Simulation summary

compound & space group & case & method & remark & result \\
\hline
tetragonal Co2NiAg(110) surface & P4mm & 3.7 Å thick layer & GAM & doubtful: it includes the strain energy of another functional's geometry & surface energy 1.63 J/m2 \\
monoclinic Sr5Zn6 & C2/m & Li incorporated on the Zn sublattice (LiZn) (site 3 of 3), substitution level 1/18 & N12 & - & density of states within about 0.4 eV of the Fermi level 0.832 states/eV per atom \\
tetragonal MnCo5Al4 & P4/mmm & neutral vacant Al site (VAl) (site 2 of 2), 40-atom supercell, referenced to the pure elements & DFT-r2SCAN & - & formation energy 4.10 eV \\
monoclinic Nb2VSe4(010) surface & C2/m & 8.6 Å thick layer & DFT-HSE06 & not the ground state; doubtful: it includes the strain energy of another functional's geometry & surface energy 1.00 J/m2 \\
tetragonal Ta5Sb4 & I4/m & neutral Ta on the Sb site (TaSb), 27-atom cell, Sb-rich growth conditions & DFT-r2SCAN & - & formation energy 2.79 eV \\
Ir6Zn5Ge & Cmmm & (010) surface, 19.1 Å film & r²SCAN+SOC & - & density of states within about 0.2 eV of the Fermi level 0.466 states/eV per atom \\
orthorhombic KPdH(100) surface & Cmcm & 8.2 Å thick layer & HISS+SOC & - & ionization potential 4.01 eV \\
Cr6Rh5Pt & Immm & (001) surface, 11.2 Å film & PBEsol+DMFT & - & largest lasting moment of a d shell in the paramagnet 3.636 μB; largest instantaneous moment of a d shell 3.874 μB \\
Mn3RhN & P-4m2 & Al substituting for Rh, 1 in 8 & DFT-PBEsol & - & substitution energy -0.25 eV \\
hexagonal Y3O & P6_322 & neutral N interstitial (N_i), simulation box of 24 atoms & DFT-r2SCAN & - & density of states within about 0.4 eV of the Fermi level 1.056 states/eV per atom \\
K2VBr6 & Fm-3m & (111) surface, 17.6 Å film & BEEF-vdW & - & magnetic moment 0.11 μB/atom \\
Heusler NbCo2Al & Fm-3m & Mg incorporated on the Co sublattice (MgCo), with 25% magnesium & PBEsol+DMFT & - & largest lasting moment of a d shell in the paramagnet 0.906 μB; largest instantaneous moment of a d shell 1.743 μB \\
cubic TiNb(110) surface & Pm-3m & 18.2 Å thick layer & DFT-HSE06 & - & work function 4.63 eV \\
tetragonal SrRu2GeP & I4mm & Pd incorporated on the Ru sublattice (PdRu), substitution level 1/10 & DFT-PBEsol & - & substitution energy -0.40 eV \\
orthorhombic MgCuVO4 & Cmcm & Ge incorporated on the vanadium sublattice (Ge_V), substitution level 1/6 & DFT-PBEsol & - & net spin moment of the cell 1 μB; largest spin moment on one atom 0.190 μB \\
tetragonal FePt5Zn4(110) surface & P4/mmm & 7.9 Å thick layer & DFT-HSE06 & doubtful: it includes the strain energy of another functional's geometry & surface energy 1.76 J/m2 \\